Simulation summary

According to r²SCAN with half a core hole, an O atom (neighbours Ga at 1.87 Å (which has 4 O), Zn at 2.07 Å (4 O), Zn at 2.07 Å (4 O), In at 2.24 Å (5 O)) in amorphous In-Ga-Zn oxide (In:Ga:Zn = 1:3:6) (defect-free, quenched sample 3, 1 eV broadening, energy scale calibrated to ZnO's measured peak) (remark: not checked against measurements; a learned potential made the glass) has a σ$_{peak}$ (O K-edge absorption, 1st of 3 peaks) of 1.38 Mb, an O K-edge XAS intensity at the top of peak 2 of 3 (as a cross section) of 0.87 Mb and an O K-edge absorption cross section at the 3rd of 3 peaks of 0.69 Mb. At the LAK with a full core hole on r²SCAN geometries level, the mean spectrum of 8 random O atoms in amorphous oxide of In and Zn in the atomic ratio 1:3 (non-defective cell, melt-quench realization 2, spectrum broadened by 1 eV, photon energies calibrated using the experimental ZnO peak) (remark: not checked against measurements; a learned potential made the glass) shows a σ$_{peak}$ (O K-edge absorption, 1st of 2 peaks) of 0.89 Mb and an O K-edge XAS intensity at the top of peak 2 of 2 (as a cross section) of 0.76 Mb. According to r²SCAN with half a core hole, an O atom (neighbours Ga at 1.90 Å (which has 5 O), In at 2.04 Å (5 O), In at 2.20 Å (6 O)) in amorphous multicomponent oxide with In, Ga and Zn cations in a mole ratio of 3:1:2 (non-defective cell, melt-quench realization 2, spectrum broadened by 1 eV, photon energies calibrated using the experimental ZnO peak) (remark: not checked against measurements; a learned potential made the glass) has a peak photoabsorption cross section in the single-peaked O K-edge spectrum of 1.33 Mb. According to r²SCAN with half a core hole, an O atom (neighbours Ga at 1.83 Å (which has 5 O), In at 2.11 Å (6 O), In at 2.13 Å (5 O)) in underdense amorphous InGaZnO$_{4}$ of density 5.53 g/cm³ (non-defective cell, melt-quench realization 2, spectrum broadened by 1 eV, photon energies calibrated using the experimental ZnO peak) (remark: not checked against measurements; a learned potential made the glass) has a σ$_{peak}$ (O K-edge absorption, 1st of 3 peaks) of 1.05 Mb, an O K-edge XAS intensity at the top of peak 2 of 3 (as a cross section) of 0.75 Mb and an O K-edge absorption cross section at the 3rd of 3 peaks of 0.92 Mb. According to r²SCAN with a full core hole, the mean spectrum of 8 random O atoms in amorphous multicomponent oxide with In, Ga and Zn cations in a mole ratio of 5:1:3 (non-defective cell, melt-quench realization 4, spectrum broadened by 1 eV, photon energies calibrated using the experimental ZnO peak) (remark: not checked against measurements; a learned potential made the glass) has a σ$_{peak}$ (O K-edge absorption, 1st of 2 peaks) of 0.94 Mb and an O K-edge XAS intensity at the top of peak 2 of 2 (as a cross section) of 0.78 Mb. At the LAK with a full core hole on r²SCAN geometries level, an O atom (neighbours Ga at 1.88 Å (which has 4 O), Zn at 2.01 Å (4 O), In at 2.16 Å (5 O), In at 2.49 Å (7 O)) in amorphous multicomponent oxide with In, Ga and Zn cations in a mole ratio of 1:2:1 (non-defective cell, melt-quench realization 2, spectrum broadened by 1 eV, photon energies calibrated using the experimental ZnO peak) (remark: not checked against measurements; a learned potential made the glass) shows a σ$_{peak}$ (O K-edge absorption, 1st of 2 peaks) of 1.31 Mb and an O K-edge XAS intensity at the top of peak 2 of 2 (as a cross section) of 0.34 Mb. At the LAK with a full core hole on r²SCAN geometries level, an O atom (neighbours Ga at 1.97 Å (which has 4 O), Ga at 2.00 Å (5 O), Ga at 2.03 Å (5 O), Ga at 2.24 Å (5 O)) in amorphous Ga2O3 (defect-free, quenched sample 2, 1 eV broadening, energy scale calibrated to ZnO's measured peak) (remark: not checked against measurements; a learned potential made the glass) shows a σ$_{peak}$ (O K-edge absorption, 1st of 4 peaks) of 1.67 Mb, an O K-edge XAS intensity at the top of peak 2 of 4 (as a cross section) of 0.65 Mb, an O K-edge absorption cross section at the 3rd of 4 peaks of 0.69 Mb and a cross section at the 4th of 4 maxima in the O K-edge XANES of 0.73 Mb. According to r²SCAN with a full core hole, an O atom (neighbours In at 2.11 Å (which has 5 O), In at 2.18 Å (5 O), In at 2.28 Å (5 O), In at 2.46 Å (6 O)) in amorphous In-Zn oxide (In:Zn = 1:1) (defect-free, quenched sample 3, 1 eV broadening, energy scale calibrated to ZnO's measured peak) (remark: not checked against measurements; a learned potential made the glass) has a σ$_{peak}$ (O K-edge absorption, 1st of 3 peaks) of 0.99 Mb, an O K-edge XAS intensity at the top of peak 2 of 3 (as a cross section) of 0.94 Mb and an O K-edge absorption cross section at the 3rd of 3 peaks of 0.27 Mb. At the LAK with a full core hole on r²SCAN geometries level, an O atom (neighbours Ga at 1.89 Å (which has 4 O), Zn at 1.99 Å (4 O), In at 2.07 Å (5 O), Zn at 2.29 Å (5 O)) in amorphous multicomponent oxide with In, Ga and Zn cations in a mole ratio of 1:1:2 (non-defective cell, melt-quench realization 1, spectrum broadened by 1 eV, photon energies calibrated using the experimental ZnO peak) (remark: not checked against measurements; a learned potential made the glass) shows a σ$_{peak}$ (O K-edge absorption, 1st of 4 peaks) of 0.65 Mb, an O K-edge XAS intensity at the top of peak 2 of 4 (as a cross section) of 0.88 Mb, an O K-edge absorption cross section at the 3rd of 4 peaks of 1.07 Mb and a cross section at the 4th of 4 maxima in the O K-edge XANES of 0.35 Mb. According to LAK with a full core hole on r²SCAN geometries, an O atom (neighbours In at 2.07 Å (which has 5 O), In at 2.10 Å (6 O), In at 2.13 Å (6 O); 2.88 Å from the defect) at an O vacancy (charge 0; the missing O was bonded to 3 In; nearest metals In at 1.9 Å, In at 2.0 Å, In at 2.3 Å, In at 3.5 Å and In at 3.8 Å) in amorphous multicomponent oxide with In, Ga and Zn cations in a mole ratio of 10:1:1 (convolved with a 1 eV broadening function, energies calibrated on the observed peak of ZnO) (remark: not checked against measurements; a learned potential made the glass; it may ionize in a larger cell) has a σ$_{peak}$ (O K-edge absorption, 1st of 2 peaks) of 0.76 Mb and an O K-edge XAS intensity at the top of peak 2 of 2 (as a cross section) of 0.88 Mb. At the r²SCAN with a full core hole level, an O atom (neighbours Ga at 1.87 Å (which has 4 O), Zn at 1.95 Å (4 O), In at 2.15 Å (6 O), In at 2.24 Å (6 O)) in amorphous multicomponent oxide with In, Ga and Zn cations in a mole ratio of 1:3:2 (non-defective cell, melt-quench realization 2, spectrum broadened by 1 eV, photon energies calibrated using the experimental ZnO peak) (remark: not checked against measurements; a learned potential made the glass) shows a σ$_{peak}$ (O K-edge absorption, 1st of 2 peaks) of 1.12 Mb and an O K-edge XAS intensity at the top of peak 2 of 2 (as a cross section) of 0.86 Mb. According to r²SCAN with half a core hole, an O atom (neighbours Zn at 1.93 Å (which has 4 O), Zn at 1.96 Å (5 O), In at 2.12 Å (5 O), Zn at 2.32 Å (5 O)) in amorphous multicomponent oxide with In, Ga and Zn cations in a mole ratio of 4:2:3 (non-defective cell, melt-quench realization 4, spectrum broadened by 1 eV, photon energies calibrated using the experimental ZnO peak) (remark: not checked against measurements; a learned potential made the glass) has a σ$_{peak}$ (O K-edge absorption, 1st of 2 peaks) of 1.09 Mb and an O K-edge XAS intensity at the top of peak 2 of 2 (as a cross section) of 0.92 Mb. According to r²SCAN with half a core hole, the mean spectrum of 8 random O atoms in amorphous multicomponent oxide with In, Ga and Zn cations in a mole ratio of 3:1:1 (non-defective cell, melt-quench realization 3, spectrum broadened by 1 eV, photon energies calibrated using the experimental ZnO peak) (remark: not checked against measurements; a learned potential made the glass) has a σ$_{peak}$ (O K-edge absorption, 1st of 2 peaks) of 0.93 Mb and an O K-edge XAS intensity at the top of peak 2 of 2 (as a cross section) of 0.96 Mb. According to r²SCAN with half a core hole, an O atom (neighbours Ga at 1.81 Å (which has 4 O), In at 2.12 Å (5 O), In at 2.16 Å (5 O); 3.39 Å from the defect) at an O vacancy (charge 0; the missing O was bonded to 4 In; nearest metals In at 1.9 Å, In at 2.1 Å, In at 2.3 Å, In at 3.0 Å and Ga at 3.2 Å) in amorphous oxide of In and Ga in the atomic ratio 3:1 (convolved with a 1 eV broadening function, energies calibrated on the observed peak of ZnO) (remark: not checked against measurements; a learned potential made the glass; it may ionize in a larger cell) has a σ$_{peak}$ (O K-edge absorption, 1st of 2 peaks) of 1.08 Mb and an O K-edge XAS intensity at the top of peak 2 of 2 (as a cross section) of 0.44 Mb. According to r²SCAN with half a core hole, an O atom (neighbours Ga at 1.83 Å (which has 4 O), Ga at 1.83 Å (4 O), In at 2.27 Å (6 O)) in amorphous oxide of In and Ga in the atomic ratio 1:1 (non-defective cell, melt-quench realization 3, spectrum broadened by 1 eV, photon energies calibrated using the experimental ZnO peak) (remark: not checked against measurements; a learned potential made the glass) has a σ$_{peak}$ (O K-edge absorption, 1st of 4 peaks) of 1.05 Mb, an O K-edge XAS intensity at the top of peak 2 of 4 (as a cross section) of 0.94 Mb, an O K-edge absorption cross section at the 3rd of 4 peaks of 1.04 Mb and a cross section at the 4th of 4 maxima in the O K-edge XANES of 0.47 Mb. According to LAK with a full core hole on r²SCAN geometries, an O atom (neighbours Ga at 1.87 Å (which has 4 O), Ga at 2.01 Å (5 O), Zn at 2.06 Å (4 O), Zn at 2.08 Å (4 O)) in amorphous multicomponent oxide with In, Ga and Zn cations in a mole ratio of 1:1:4 (non-defective cell, melt-quench realization 2, spectrum broadened by 1 eV, photon energies calibrated using the experimental ZnO peak) (remark: not checked against measurements; a learned potential made the glass) has a σ$_{peak}$ (O K-edge absorption, 1st of 2 peaks) of 1.22 Mb and an O K-edge XAS intensity at the top of peak 2 of 2 (as a cross section) of 1.19 Mb.